DFT results

1. intermetallic ZrIrCo₄ in F4̄3m, #216, neutral antisite cobalt on the iridium sublattice, calculated in a cell of 24 atoms: PBEsol mean density of states in a window of roughly ±0.4 eV centred on E_F 1.310 states/eV per atom, spin polarisation of the electronic states near the Fermi level -58.85 %, net spin magnetic moment per cell 24.93 μ_B, maximum site-projected spin moment 1.708 μ_B